Calculated properties

bare TiN (100) substrate, surface Ti atom (bonded to 5 N, and to N of the adsorbate; level with the adsorbate-free surface's top heavy atom; one of 2 alike) beside the adsorbed product of the step N2H4 → NHNH2* + H* (N2H4 dissociates at a bond to H), at a coverage of 0.86/nm² by r²SCAN ΔSCF on r²SCAN+rVV10 geometries (remark: its lab check passed, but had no case like this; the program warned about the relaxation's electronic state; its calibration, in a metal, may not carry over; the product may have lower forms) => E_B(Ti 2p3/2) (E_F = 0, calibrated to one experimental line) 455.00 eV
orthorhombic Hf0.5Zr0.5O2 between TiN(111) electrodes with 5.6 more O per nm², Ti atom (bonded to 1 H at 2.04 Å, 3 N at 2.07 to 2.10 Å and 2 O at 2.16 to 2.38 Å; bonded to the added H; in the electrode's outer plane that the polarization points away from) at H on O's site (1.2 Å outside the electrode's outer plane that the polarization points away from) in a stack by PBEsol ΔSCF on r²SCAN geometries (remark: atoms' shifts narrowly missed their lab check; one small model of the interface; the oxide has a head-to-head domain wall) => Ti 2p3/2 core-electron binding energy (CEBE) from the Fermi level, with one-line calibration to experiment 455.19 eV, Ti 2p CLS vs. the average BE in the defect-free electrode interior -0.40 eV, Ti 2p core-level shift in the initial-state approximation, relative to the average for atoms inside the electrode in the absence of the defect -0.23 eV, final-state contribution to the Ti 2p core-level shift relative to the mean line inside the electrode without the defect -0.17 eV
pristine (001) facet of C54-type TiSi2, surface Ti atom (bonded to 8 Si, and to Cl of the adsorbate; level with the adsorbate-free surface's top heavy atom; one of 3 alike) beside reacted WCl5 (split into Cl4W (on Si and Ti) and Cl (on Ti)), at a coverage of 0.64/nm² by RPBE ΔSCF on r²SCAN+rVV10 geometries (remark: its lab check passed, but had no case like this; the thin slab distorts; the surface is metastable, as it has a lower form; its calibration, in a metal, may not carry over; other products may be lower) => E_B(Ti 2p3/2) (E_F = 0, calibrated to one experimental line) 453.95 eV
clean (0001) surface of titanium, surface Ti atom (bonded to 9 Ti, and to O of the adsorbate; level with the adsorbate-free surface's top heavy atom; one of 2 alike) beside the adsorbed product of the step H2O → OH* + H* (H2O dissociates at a bond to H), at a coverage of 0.84/nm² by PBEsol ΔSCF on r²SCAN+rVV10 geometries (remark: its lab check passed, but had no case like this; the product may have lower forms) => E_B(Ti 2p3/2) (E_F = 0, calibrated to one experimental line) 453.82 eV, ΔBE(Ti 2p3/2) vs. the substrate peak 0.08 eV